DFT results

Crystal	Symmetry	Functional	Result
GaLaSe3	C2/m, #12	r2SCAN+rVV10	nearest neighbours (Ga–Se) 2.37 Å; nearest neighbours (La–Se) 3.07 Å
MoV3W2	Cmmm, #65	r2SCAN meta-GGA	nearest neighbours (V–Mo) 2.61 Å; nearest neighbours (V–W) 2.62 Å
Pd6Ag2P	Fm-3m	r2SCAN meta-GGA	nearest neighbours (Pd–P) 2.20 Å; nearest neighbours (Pd–Ag) 2.94 Å
Ac3N2Sb	Cmcm, #63	r2SCAN+rVV10	nearest neighbours (Ac–N) 2.33 Å; nearest neighbours (Ac–Sb) 3.76 Å